First-principles data

Formula  System  Functional  Remark  Only stable charge state within the gap of amorphous InGa3Zn2O8 [e]
interstitial Ga near the a-Al2O3/a-InGa3Zn2O8 interface  6.8 Å into the amorphous InGa3Zn2O8 from interface 1, bonded to 4 O at charge +3, bonded to 1 In + 3 O at charge +1  r²SCAN  one site in one model; shallow levels aren't counted  3